{"formula": "ruthenium at the Σ11 (113)[11̄0] symmetric tilt boundary of body-centered cubic Mo", "case": "one impurity atom per 0.99 nm²", "xc": "r²SCAN", "remark": "not checked against measurements", "FS segregation energy with the solute in its most stable site on either fracture surface, substitutional site in bulk Mo as zero (negative = bound) [eV]": -1.00}